Q: What does HSE06 hybrid DFT give for Rb₃KBr₄F₄ in Amm2, no. 38?
A: The electron effective mass is 1.14 electron masses.

Task: estimate the DFT-LDA result for RbKNa₂MgZn₃P₄ in Cm, no. 8.
Answer: electron effective mass 0.11 electron masses

Task: estimate the r²SCAN+D3(BJ)-ATM result for SrLaAgSSe₂ in Cmcm, no. 63.
Answer: electron effective mass 0.80 electron masses

Q: What does r2SCAN meta-GGA give for KLi2Bi in R-3m?
A: The electron effective mass is 0.15 electron masses.

Q: What does r²SCAN+D3(BJ)-ATM give for GaNbO₄ in Pnc2, no. 30 (remark: doubtful)?
A: The electron effective mass is 2.57 electron masses.

Task: estimate the r²SCAN+rVV10 result for CdB2SiO6 in R-3.
Answer: electron effective mass 0.56 electron masses

Q: What does r2SCAN meta-GGA give for Pb₂CdS₃ in Immm, no. 71 (remark: doubtful)?
A: The electron effective mass is 0.21 electron masses.

Q: What does DFT-LDA give for Mg₃HgS₄ in P-43m, no. 215?
A: The electron effective mass is 0.20 electron masses.

Task: estimate the rVV10 result for AgBS₂ in C2/c, no. 15.
Answer: electron effective mass 0.81 electron masses

Task: estimate the optPBE-vdW result for Cu₂ZnAl₂Se₅ in Cm, no. 8.
Answer: electron effective mass 0.10 electron masses

Q: What does GGA-PBEsol give for CsBeCl₃ in C2/m, no. 12?
A: The electron effective mass is 0.40 electron masses.

Q: What does GGA-PBEsol give for SnGe₇Si₄ in P1, no. 1 (remark: doubtful: the gap is so narrow that the bands may be inverted)?
A: The electron effective mass is 0.07 electron masses.